Calculated properties

- HfSiO4 (I41/amd), La on Hf's site next to N on O's site, charge 0, Cs symmetry, atom: the defect's N, with 1 Si, 1 Hf and 1 La as neighbours: r²SCAN single-atom spring constant k_max along the stiffest direction with all other atoms clamped 29.2 eV/Å², second-largest eigenvalue of the single-atom Hessian (all other atoms frozen) 8.20 eV/Å², self-force constant along the softest principal axis with the rest of the lattice frozen 3.52 eV/Å²
- Mg impurity in the Σ5 (001) twist GB of fcc Ir, solute coverage of one atom per 0.74 nm²: RPBE (remark: only its sign in r2SCAN was checked against measurements) Rice-Wang strengthening energy per solute atom (positive = strengthening, negative = embrittling), solute left at its as-cleaved site -0.32 eV
- cubic tungsten (W) (Im-3m), Sc replacing W at a ⟨100⟩ dislocation of edge character, b = ⟨100⟩, line direction ⟨011⟩, slip plane (011), defect spacing of 8.9 Å along the line: GGA-PBEsol (remark: the same calculation in r2SCAN missed its lab check) segregation energy to the dislocation, sign chosen so that positive means attraction 1.35 eV
- wet-etch step in which H3PO4 in water breaks the Si-O bond of the SiO2 cluster model Si(OH)3-OSi(OH)3, plus 2 explicit H2O, etchant conc. 1 M, proceeding associatively: ωB97M-V/SMD//B3LYP-D4 (remark: this method missed its lab check) electronic energy of the pre-reaction complex with respect to the separated reactants -71.3 kJ mol⁻¹, ΔE‡_el (separated reactants → TS1, Si-O bond formation) -29.6 kJ mol⁻¹, relative electronic energy of the first intermediate (adduct, separated reactants = 0) -31.9 kJ mol⁻¹, electronic energy of the second transition state (hydrogen transfer) with respect to the isolated reactants -1.3 kJ mol⁻¹, electronic energy of the second intermediate (adduct) relative to the isolated reactants -10.7 kJ mol⁻¹, E_elec(TS3, Si–O cleavage) − ΣE_elec(isolated reactants) 5.5 kJ mol⁻¹
- Si(100)-(2×1), with one H on each dimer atom, reaction Si-H* + BCl3 → Si-Cl* + BHCl2 (ligand's swap with surface hydrogen), 1.18 nm² cell: HSE06-D3(BJ)//r2SCAN+rVV10 with a ωB97M-V cluster correction (remark: not checked against measurements) binding energy of the reactant to the surface (negative if bound) -0.34 eV, energy of the separated products relative to the separated reactants -0.28 eV, pre-desorption reaction energy E_rxn (vs. separated reactants) -0.45 eV, desorption energy E_des of the gaseous product 0.17 eV
- (101)-oriented alpha-cristobalite SiO2 with a silanol number of 4.9 OH/nm2 (all single silanols), reaction O-BH2* + H2O → O-BH(OH)* + H2 (co-reactant's ligand exchange; following O-H* + BH3 → O-BH2* + H2; the grafted B is bonded to one O of the surface), 1.63 nm² surface cell: r2SCAN+rVV10 (remark: not checked against measurements) binding energy of the reactant to the surface (negative if bound) -0.94 eV, energy of the separated products relative to the separated reactants -1.40 eV, ΔE_rxn (separated reactants → separated products, best site found) -1.58 eV, pre-desorption reaction energy E_rxn (vs. separated reactants) -1.45 eV, desorption energy E_des of the gaseous product 0.06 eV
- In-Zn-O in the amorphous phase (In:Zn at. ratio 2:1), O atom (bonded to 2 In and 2 Zn; 3.86 Å from the defect) at an O vacancy with one H 3.8 Å away (charge -1; as H on metal; the missing O was bonded to 3 In and 1 Zn; the metals nearest to the vacant site are Zn at 1.8 Å, In at 1.8 Å, In at 2.2 Å, Zn at 2.9 Å and In at 3.2 Å): r²SCAN (remark: such values missed their lab check; a learned potential made the glass; it may ionize in a larger cell; metals trap two of the electrons, and in HSE06 such forms are almost never as stable as charge +1) ¹⁷O quadrupole coupling C_Q (eQV_zz/h) 2.27 MHz, η (EFG) 0.45
- aqueous wet-etch step in which two HF together break the Si-N bond of the SiCN model Si(CH3)(OH)2-NHSiH3, associative mechanism, 3 additional explicit waters, preformed etchant complex at 1 mol/L: PBE0-D3(BJ)/SMD//B3LYP-D4 (remark: this method missed its lab check; ωB97M-V's Si-N barriers are far below those from measured etch rates) activation free energy at 25 °C (largest rise from the reactants or any earlier minimum) 43.0 kJ mol⁻¹, common logarithm of the transition-state theory (TST) rate per bond per second with 1 molar pre-associated etchant at 25 °C 5.3
- amorphous MgAl2O4, one Ar atom, at one cell's lowest site, centred 2.36 Å from the nearest atom of the undisturbed glass, closest contact Ar to Mg 2.55 Å: r2SCAN+rVV10 (remark: not checked against measurements; a learned potential made the glass; bonds of the glass change) E_sol (vs. free gas, < 0 if bound) 0.70 eV, change in zero-point energy on dissolution 0.03 eV
- β-gallium oxide (C2/m), nearest-neighbor Mg(Ga)–Ge(Ga) pair, charge +1, spin 1/2, on the Ga site with 4 O at a mean 1.84 Å and the Ga site with 6 O at a mean 2.00 Å, about C1 symmetry, nucleus: Ga with 4 O at 1.82 to 1.91 Å, 3.25 Å from the atom with the most spin: PBEsol on HSE06 geometries (remark: the sign means little, as η is near 1) ⁶⁹Ga quadrupole coupling constant 23.2 MHz
- monoclinic zirconia (P21/c), nearest-neighbor H(i)–Al(Zr) pair, charge -1, spin 1/2, about C1 symmetry, nucleus: Zr with 7 O at 2.08 to 2.25 Å, 3.31 Å from the atom with the most spin: r2SCAN on HSE06 geometries (remark: this charge is never the stable one) net spin within the atom's Voronoi cell 0.121 electrons
- β-Ga2O3 (C2/m) with Se on 4.17% of the Ga sites (1.6×10²¹ cm⁻³), periodic array of neutral dopants, site beside 4 O, at the undoped r2SCAN lattice, site symmetry m, no spin-orbit coupling: TASK on r2SCAN geometries (remark: not checked against measurements; another form is close in energy, and other methods may prefer it) shift of the valence band maximum on doping, referenced to the host atomic cores 0.008 eV, VBM spectral weight 90 %, Se share of the VB edge 0.2 %, valence band edge spin splitting (minority minus majority) 0.018 eV, CBM shift upon doping, with host-core alignment 0.252 eV, CBM spectral weight 86 %
- substitutional Ag at a lattice site 5.2 Å below the ferromagnetic Ni(100) surface: rev-vdW-DF2 h_Ag above the clean-surface top atomic plane -5.14 angstrom, Ag offset from the lattice site 0.05 angstrom, shortest Ag–Ni distance 2.52 angstrom, q_Bader(Ag) -0.16 e, change in slab magnetic moment -0.9 μ_B, largest atomic displacement in the host lattice 0.13 angstrom
- cubic osmium monosilicide (OsSi) (Pm-3m), isolated 1.87 nm thick (110) slab, number of atomic layers: 9, T: 300 K, transport axis: [1-10]: r²SCAN (remark: not checked against measurements) ballistic electrical conductance per unit width with a rigid -0.2 eV shift of the Fermi level 14.8 G₀/nm, ballistic electrical conductance per unit width with a rigid -0.1 eV shift of the Fermi level 12.9 G₀/nm, ballistic electrical conductance per unit width with a rigid +0.1 eV shift of the Fermi level 9.68 G₀/nm, ballistic electrical conductance per unit width with a rigid +0.2 eV shift of the Fermi level 9.40 G₀/nm
- baddeleyite-type hafnium oxide, nearest-neighbor H(i)–Y(Hf) pair, charge +1, spin 1/2, about C1 symmetry, nucleus: Hf with 7 O at 2.06 to 2.19 Å, 2.17 Å from the atom with the most spin: HSE (remark: the isotropic part lacks core polarization) Hf-177 isotropic HFCC -16.8 MHz, ¹⁷⁷Hf anisotropic hyperfine parameter b (A∥ = a + 2b) -0.67 MHz
- the gas-phase ligand exchange HfH(CH3O)3 + SiH4 → HfH2(CH3O)2 + SiH3OCH3: PBE0-D3(BJ)//ωB97X-D3(BJ) (remark: not checked against measurements) heat of reaction ΔH at 298 K 103.0 kJ mol⁻¹